Calculated properties

1. GaN(10-10), with one OH on each top Ga and one H on each top N, after adsorbing 1.0 HF per nm², 0.99 nm² cell: r²SCAN+rVV10 (remark: a rebuilt layer, which a real surface needn't reach) shift of the vacuum level from the unmodified surface (against the potential deep in the slab) 0.07 eV
2. 4H-SiC(000-1) with one H per top C atom, after an uptake of 2.0 HF nm⁻², in-plane supercell area: 0.98 nm2: rev-vdW-DF2//r²SCAN+rVV10 (remark: a rebuilt layer, which a real surface needn't reach; on the hexagonally stacked one of this polytype's two terraces; r2SCAN+rVV10 missed its lab check on level shifts) shift of the vacuum level from the unmodified surface (against the potential deep in the slab) 0.98 eV